crystal  symmetry  method  lowest-lying empty 4f level position calculated with r2SCAN + Hubbard U [eV]  highest filled 4f level in r2SCAN+U [eV]
europium hydride chloride  P4/nmm, tetragonal  r2SCAN+U, with Eu²⁺ and U = 5 eV  11.8  1.5
Eu2SeF2  P-3m1, trigonal  r2SCAN+U, with Eu²⁺ and U = 5 eV  11.3  0.8